Simulation summary

With r²SCAN, we obtain for trigonal AlVO4 (space group P3_121) a crystal density of 2.54 g/cm^3 and an E_coh per atom of 6.09 eV per atom.
Calculations on TiV2Cr (space group F-43m) with PBE yield a crystal density of 6.10 g/cm^3, an energy above the lowest-energy combination of other phases of 103 meV/atom, an E_coh per atom of 4.98 eV per atom and a N(EF) of 1.64 per eV per atom.